Simulation summary

Pd(111) with 1.0 F/nm² on the terrace, etch step *PdF + *F → PdF2(g) (the Pd is an adatom, and takes F from the terrace), periodic surface cell, 1.05 nm² in area; r2SCAN+rVV10 (remark: not checked against measurements; r2SCAN+rVV10's magnetism here may be an artefact; the open-shell product is less sure); reaction energy to the separated products: 2.83 eV; desorption energy of the product molecule: 3.54 eV
MgF2(110) surface, ligand transfer F* + BCl3 → Cl* + BFCl2, which hands Cl to a top Mg atom (originally bonded to 5 F; already with 1 Cl in place of as many F), periodic surface cell, 1.58 nm² in area; HSE06-D3(BJ)//r2SCAN+rVV10 (remark: not checked against measurements; the product has a lower form); overall reaction energy, separated reactants to separated products: 0.37 eV; desorption energy of the product molecule: 0.74 eV